Calculated properties

Ag₂CaSrAsP [P3̄m1] / hybrid DFT (HSE06) / calculated VBM–CBM gap 0.6 eV